Q: What does DFT (PBEsol) give for In3Rh2La3 in C2/m, #12?
A: The volume per atom is 25.1 Å³ per atom.

Task: estimate the r2SCAN meta-GGA result for the neutral V_Se defect (site 2 of 6) in ordered Mg0.375Cd0.625Se in Pm, #6 (simulation box of 32 atoms).
Answer: average nearest-neighbor outward relaxation at the defect site -0.327 Å and maximum host-atom displacement 0.653 Å

Q: What does PBEsol+D3(BJ) give for GaIn5Sb6 (100) in C2, #5 (6.8 Å thick film)?
A: The valence band maximum below the vacuum level is 4.59 eV.

Task: estimate the r2SCAN meta-GGA result for AlCo2YC (100) in Cmcm, #63 (3.8 Å thick film) (remark: doubtful).
Answer: near-Fermi-level density of states (DOS, window half-width ≈ 0.2 eV) 0.768 states/eV per atom

Task: estimate the r2SCAN meta-GGA result for Rh2ZnIn2 in P4/mbm.
Answer: a-axis length 6.532 Å and c 4.031 Å

Q: What does DD-RSH-CAM give for Al3In2P4Sb in Cm, #8?
A: The calculated largest energy gap near the Fermi level is 1.798 eV and the calculated energy separation between the highest filled and lowest empty states is 1.798 eV.

Q: What does DFT-LDA give for AlRh2Ti (100) in I4/mmm, #139 (4.1 Å thick film) (remark: doubtful: it includes the strain energy of another functional's geometry)?
A: The specific surface energy is 2.54 J/m2.

Q: What does HSE06 hybrid DFT give for a neutral Ag vacancy in SrAg2GaGe in I4mm (25-atom cell)?
A: The near-Fermi-level density of states (DOS, window half-width ≈ 0.4 eV) is 0.349 states/eV per atom.

Task: estimate the PET-OMat-S (machine-learned potential) result for Ni2RhSc3Si3 in Amm2, #38.
Answer: Debye temperature Θ_D from the average sound velocity 493.1 K

Q: What does HSE06 hybrid DFT give for the N_O defect (site 2 of 2) in CoCa5O6 in C2/m, #12 (site fraction 1/18)?
A: The calculated largest energy gap near the Fermi level is 3.160 eV, the calculated energy separation between the highest filled and lowest empty states is 3.160 eV, the total magnetic moment per cell is 10 μB and the maximum spin magnetic moment on a single atom is 2.759 μB.

Task: estimate the optB88-vdW result for In2Rh (311) in Fm-3m, #225 (11.4 Å thick film).
Answer: work function φ 4.34 eV

Task: estimate the r2SCAN meta-GGA result for the N_O defect (site 1 of 3) in Mn3TeO8 in C2/m, #12 (6.25% N substitution) (remark: not the ground state).
Answer: near-Fermi-level density of states (DOS, window half-width ≈ 0.4 eV) 0.137 states/eV per atom, spin polarization ratio near the Fermi energy 94.83 %, total magnetic moment per cell 21 μB and maximum spin magnetic moment on a single atom 3.365 μB